DFT results

According to HSE06, isolated O adatom on an unsupported 1T-ZrS2 monolayer (remark: the same atoms are lower as another defect; such values missed their lab check) has a (1+/0) charge transition level above the VBM of 0.22 eV, a (1+/0) charge transition level below the CBM of 1.84 eV, an ε(+1/0) vs. vacuum of -6.89 eV, a (0/2−) charge transition level above the VBM of 2.08 eV, a (0/2−) charge transition level below the CBM of -0.02 eV and an ε(0/-2) vs. vacuum of -5.03 eV.
At the r²SCAN level, Pd(Si) in low quartz (SiO2) (total spin moment of 2 μB in the 0 charge state and 1 μB in the -1 charge state, with a metastable structure in the -1 charge state) (remark: the spin is unsure; a lower state was found; this method missed its lab check) shows a (0/1−) charge transition level above the VBM of 2.38 eV and a (0/1−) charge transition level below the CBM of 4.23 eV.
According to HSE06, N_i (intralayer) in free-standing monolayer 2H-MoTe2 (remark: the defect holds the carrier little better than the perfect sheet does; a charge is only barely stable; such values missed their lab check) has a (1−/2−) charge transition level above the VBM of 1.85 eV, a (1−/2−) charge transition level below the CBM of -0.28 eV and an ε(-1/-2) vs. vacuum of -3.37 eV.
According to r²SCAN with HSE06 band edges, Cr on Si's site in Si2ON2 [Cmc21] (remark: less sure for a partly filled d or f shell; a charge may not be stable; an unsure finite-size correction; the carriers may be the host's own; the host's gap may be too narrow; this method missed its lab check) has a (2−/3−) charge transition level above the VBM of 6.33 eV, a (2−/3−) charge transition level below the CBM of 0.28 eV, a (3−/4−) charge transition level above the VBM of 6.44 eV and a (3−/4−) charge transition level below the CBM of 0.17 eV.
At the r²SCAN with HSE06 band edges + a polaron self-interaction correction level, Ge(Zr) in polar orthorhombic ZrO2 (remark: the carriers may be the host's own; a charge may not be stable; the host's gap may be too narrow; the carriers probably lie mostly on the host's atoms) shows a (2+/1+) charge transition level above the VBM of 0.87 eV and a (2+/1+) charge transition level below the CBM of 4.63 eV.
At the r²SCAN+rVV10 + spin-orbit coupling level, Zn on Sn's site in free-standing monolayer 1T-SnS2 (remark: the same atoms are lower as another defect; one charge is never the lowest in HSE06 (negative U); such values missed their lab check) shows a (1+/0) charge transition level above the VBM of -0.02 eV, a (1+/0) charge transition level below the CBM of 1.97 eV and an ε(+1/0) vs. vacuum of -7.13 eV.
According to r²SCAN with HSE06 band edges, Ir(Si) in beta-Si3N4 (remark: spin-orbit coupling matters here, and is left out; less sure for a partly filled d or f shell; an unsure finite-size correction; the carriers may be the host's own; a charge may not be stable; the host's gap may be too narrow) has a (4−/5−) charge transition level above the VBM of 5.34 eV and a (4−/5−) charge transition level below the CBM of 0.43 eV.
At the HSE06 level, P on O's site in MgO [Fm-3m] (net spin 2 μB at charge +1 and 1 μB at charge 0) shows a (1+/0) charge transition level above the VBM of 2.15 eV and a (1+/0) charge transition level below the CBM of 4.39 eV.
At the r²SCAN with HSE06 band edges level, Ga on C's site in 4H-SiC [P63mc] (on the 2b site with 4 Si neighbours at a mean 1.88 Å) (remark: the host's gap may be too narrow; this method missed its lab check) shows a (2+/1+) charge transition level above the VBM of 0.72 eV, a (2+/1+) charge transition level below the CBM of 2.42 eV, a (1+/0) charge transition level above the VBM of 1.32 eV, a (1+/0) charge transition level below the CBM of 1.82 eV, a (0/1−) charge transition level above the VBM of 1.80 eV and a (0/1−) charge transition level below the CBM of 1.34 eV. Experimentally, SiC (4H, P63mc) has a defect level above the valence band of 267 meV (single crystal, for Ga, acceptor, cubic and hexagonal sites alike, photoluminescence) and a defect level above the valence band of 290 meV (for Ga, shallow acceptor).
According to HSE06, S(O) in bixbyite In2O3 [Ia-3, cubic] (remark: an unsure finite-size correction; the host's gap may be too narrow) has a (6+/4+) charge transition level above the VBM of 0.91 eV and a (6+/4+) charge transition level below the CBM of 1.70 eV.
At the HSE06 level, B(O) in α-Al2O3 (remark: the host's gap may be too narrow) shows a (3+/2+) charge transition level above the VBM of 3.53 eV, a (3+/2+) charge transition level below the CBM of 4.58 eV, a (2+/1+) charge transition level above the VBM of 4.27 eV, a (2+/1+) charge transition level below the CBM of 3.84 eV, a (1−/2−) charge transition level above the VBM of 6.15 eV and a (1−/2−) charge transition level below the CBM of 1.96 eV.
According to HSE06, Mn_S in free-standing monolayer 2H-WS2 (remark: such values missed their lab check) has a (1+/0) charge transition level above the VBM of 0.31 eV, a (1+/0) charge transition level below the CBM of 2.05 eV, an ε(+1/0) vs. vacuum of -5.80 eV, a (0/1−) charge transition level above the VBM of 2.20 eV, a (0/1−) charge transition level below the CBM of 0.16 eV and an ε(0/-1) vs. vacuum of -3.92 eV.
At the HSE06 level, N_O in low-density a-InGaZnO4 (5.53 g/cm³) (nearest neighbors of the original O atom: Zn (2.07 Å), In (2.09 Å), In (2.15 Å), Zn (2.17 Å)) (remark: a learned potential made the glass; not checked against measurements, and a related check on crystals missed; one site in one model) shows a (1+/1−) charge transition level above the VBM of 1.54 eV.
According to HSE06 (relaxed in HSE06), interstitial O in a non-crystalline In-Ga-Zn mixed oxide (In:Ga:Zn = 4:1:1 by moles of metal) (at a site where it rests at charge 0 as a peroxide ion, with O bonded to In at 2.12 Å, Ga at 2.18 Å, and O bonded to Zn at 1.97 Å, In at 2.12 Å) (remark: a learned potential made the glass; not checked against measurements, and a related check on crystals missed; one site in one model; includes a lasting rearrangement of the glass; the glass itself moved as HSE06 relaxed it) has a (0/2−) charge transition level above the VBM of 1.11 eV.
At the HSE06 level, Fe(Hf) in baddeleyite-type HfO2 (most stable configuration of each charge state) (remark: the spin is unsure; not checked against measurements) shows a (0/1−) charge transition level above the VBM of 0.71 eV, a rate of change with pressure of ET − EV for the (0/-1) level of 7 meV/GPa and a pressure dependence of the (0/-1) level depth below EC, d(EC − ET)/dP of -7 meV/GPa.
According to HSE06, Ag on Pt's site in free-standing monolayer 1T-PtSe2 (remark: a charge is only barely stable; such values missed their lab check) has a (1+/0) charge transition level above the VBM of 0.08 eV, a (1+/0) charge transition level below the CBM of 1.90 eV and an ε(+1/0) vs. vacuum of -6.05 eV.